Simulation summary

GaCrO3 (R3c) by r²SCAN -> mean atomic volume 9.7 Å3/atom
Cu₃ErFeO₁₂Ti₃ (R3̄, No. 148) by r2SCAN+U -> mean atomic volume 10.1 Å3/atom